Simulation summary

crystal & theory & remark & energy of reaction with all species adsorbed separately [eV] \\
\hline
the reaction NH2NH* → NHNH* + H* on Ru(10-15) & optB88-vdW//rev-vdW-DF2 & not checked against measurements & -0.48 \\